Simulation summary

We ran DFT (LDA) on an isolated sheet of CdI2 and found that its ionization energy is 6.4 eV.

We ran revPBE+D3(BJ) on an isolated sheet of GaS (uniaxially strained in-plane by +1.6%, normal to a shortest lattice vector, remaining dimensions unchanged) and found that its calculated lowest direct band-gap energy E_dir is 2.617 eV.

When AlGaTi2 [Cmmm] (+0.75% strain applied along the [010] axis) is calculated with PET-OMat-S (machine-learned potential) (remark: without LO-TO splitting), the top zone-centre optical mode is 316 cm-1.

When L12 Al3Lu [Pm-3m] is calculated with DFT-r2SCAN (remark: doubtful), the mean carrier speed at the Fermi energy is 7.865 10⁵ m/s.

We ran r²SCAN+rVV10 on Mn2STe [P-6m2] ([11-20]–[0001] shear strain: +3.6%) and found that its largest atomic spin magnetic moment is 4.202 Bohr magnetons.

When Pb2SSe [C2/m] is calculated with SCAN (remark: doubtful: it includes the strain energy of another functional's geometry), the E_form is -0.6 eV atom⁻¹.

We ran PET-OMat-S (machine-learned potential) on ZnCu2Ni [P4/mmm] and found that its E_form is -0.1 eV atom⁻¹.

We ran revPBE on Fe2AuGa [P4/mmm] and found that its density of states N(E) averaged over approximately E_F ± 0.2 eV is 0.764 states/eV per atom, its mean carrier speed at the Fermi energy is 2.838 10⁵ m/s, its spin polarization ratio near the Fermi energy is -51.96 % and its largest atomic spin magnetic moment is 2.603 Bohr magnetons.